Calculated properties

[GW (G0W0 from PBE)] SnGe3O8 in #12, +1% uniaxial strain along [100]: theoretical minimum direct band gap = 3.141 eV
[WC] perovskite potassium tantalate, started as Pm-3m: bulk modulus B_0 = 202 GPa [measured: bulk modulus 230 GPa]
[r²SCAN] Hf11Ru in #71, -3.6% biaxial strain in the (010) plane, other dimensions held: average nearest-neighbor distance ⟨d_NN⟩ = 2.808 Å, min. Ru–1NN distance = 2.657 Å, maximum first-shell bond length around ruthenium = 2.826 Å
[r²SCAN] ZrCr6Ge6 in #191: density of electronic states g(E) within roughly 0.4 eV on either side of the Fermi level = 0.733 states/eV per atom